Crystal	Symmetry	Method	Result
CaIr12B6	R-3m, No. 166	r²SCAN	average QTAIM charge of Ca 1.53 e; average QTAIM charge of Ir -0.23 e; average QTAIM charge of B 0.20 e
Na3FeO3	Cc, No. 9	r2SCAN+U	average QTAIM charge of Na 0.86 e; average QTAIM charge of Fe 1.69 e; average QTAIM charge of O -1.42 e
Nb2WFe5B2	P4/mbm, No. 127	r²SCAN	average QTAIM charge of Nb 1.26 e; average QTAIM charge of W 0.24 e; average QTAIM charge of Fe -0.24 e; average QTAIM charge of B -0.78 e
TbRhIn	P-62m, No. 189	r²SCAN	average QTAIM charge of Tb 1.52 e; average QTAIM charge of Rh -1.46 e; average QTAIM charge of In -0.06 e
HgIn2IBr	C2/m, No. 12	r2SCAN+rVV10	average QTAIM charge of Hg -0.10 e; average QTAIM charge of In 0.64 e; average QTAIM charge of I -0.52 e; average QTAIM charge of Br -0.66 e
Zr2Rh3Zn2	C2/m, No. 12	r²SCAN	average QTAIM charge of Zr 1.68 e; average QTAIM charge of Rh -1.13 e; average QTAIM charge of Zn 0.01 e
PbNiUO6	P312, No. 149	r2SCAN+U	average QTAIM charge of Pb 2.21 e; average QTAIM charge of Ni 1.35 e; average QTAIM charge of U 3.01 e; average QTAIM charge of O -1.10 e
Hf2NbFe5B2	P4/mbm, No. 127	r²SCAN	average QTAIM charge of Hf 1.61 e; average QTAIM charge of Nb 0.90 e; average QTAIM charge of Fe -0.51 e; average QTAIM charge of B -0.79 e
Cs2HgPdCl6	I4/mmm	r2SCAN+rVV10	average QTAIM charge of Cs 0.88 e; average QTAIM charge of Hg 0.86 e; average QTAIM charge of Pd 0.72 e; average QTAIM charge of Cl -0.56 e
Y2Co2Al	Immm, No. 71	r²SCAN	average QTAIM charge of Y 1.51 e; average QTAIM charge of Co -1.62 e; average QTAIM charge of Al 0.23 e
Ba2Mg3Cu2	C2/m, No. 12	r²SCAN	average QTAIM charge of Ba 0.97 e; average QTAIM charge of Mg 0.84 e; average QTAIM charge of Cu -2.22 e
K3NaZn2Sn2	Pm, No. 6	r²SCAN	average QTAIM charge of K 0.73 e; average QTAIM charge of Na 0.78 e; average QTAIM charge of Zn -0.25 e; average QTAIM charge of Sn -1.23 e
Sr3FeN3	Cmcm, No. 63	r²SCAN	average QTAIM charge of Sr 1.41 e; average QTAIM charge of Fe 0.81 e; average QTAIM charge of N -1.68 e
Ba2TaO4	I4/mmm, No. 139	r2SCAN+rVV10	average QTAIM charge of Ba 1.32 e; average QTAIM charge of Ta 2.89 e; average QTAIM charge of O -1.38 e
Sr4Y2Cu4Fe2O15	Fmmm, No. 69	r2SCAN+U	average QTAIM charge of Sr 1.63 e; average QTAIM charge of Y 2.24 e; average QTAIM charge of Cu 1.13 e; average QTAIM charge of Fe 1.84 e; average QTAIM charge of O -1.28 e
C9H16B9NO	P-1	r2SCAN+rVV10	average QTAIM charge of C -0.14 e; average QTAIM charge of H -0.24 e; average QTAIM charge of B 0.88 e; average QTAIM charge of O -1.33 e; average QTAIM charge of N -1.53 e
Sr2NiAgP2	P-6m2, No. 187	r²SCAN	average QTAIM charge of Sr 1.42 e; average QTAIM charge of Ni -0.24 e; average QTAIM charge of Ag -0.24 e; average QTAIM charge of P -1.18 e
Ba4GeBi4	P4_2/nmc, No. 137	r2SCAN+rVV10	average QTAIM charge of Ba 1.28 e; average QTAIM charge of Ge -0.27 e; average QTAIM charge of Bi -1.22 e
Ba2AgAu	P21/m	r²SCAN	average QTAIM charge of Ba 1.15 e; average QTAIM charge of Ag -1.03 e; average QTAIM charge of Au -1.27 e
Sc2Rh4GaSn	R-3m, No. 166	r²SCAN	average QTAIM charge of Sc 1.58 e; average QTAIM charge of Rh -0.97 e; average QTAIM charge of Ga 0.32 e; average QTAIM charge of Sn 0.39 e
Sr2AuSi3	Fmmm, No. 69	r²SCAN	average QTAIM charge of Sr 1.40 e; average QTAIM charge of Au -1.33 e; average QTAIM charge of Si -0.49 e
Ba2Pd6SnGe	C2/m, No. 12	r²SCAN	average QTAIM charge of Ba 1.34 e; average QTAIM charge of Pd -0.52 e; average QTAIM charge of Sn 0.29 e; average QTAIM charge of Ge 0.16 e
Ba4Sb3	I-43d	r2SCAN+rVV10	average QTAIM charge of Ba 1.26 e; average QTAIM charge of Sb -1.68 e
SrIn2Se4	Cccm, No. 66	r2SCAN+rVV10	average QTAIM charge of Sr 1.56 e; average QTAIM charge of In 1.14 e; average QTAIM charge of Se -0.96 e